DFT results

Q: What does rev-vdW-DF2 give for the band of the rock of CH3 bonded to C (mixed with the rock of CH2 bonded to C and O; the 3rd highest in wavenumber of 3 such; 3 modes per cell) at the reacting site after the step O-H* + Hf(OEt)4 → O-Hf(OEt)3* + EtOH on alpha-cristobalite SiO₂ (101) surface carrying 4.9 × 10¹⁴ single silanols/cm² (1.6 nm² per periodic cell) (remark: such values missed their lab check in r2SCAN+rVV10; the product may have lower forms)?
A: The intensity-weighted harmonic frequency ΣI_iω_i/ΣI_i is 780 cm-1.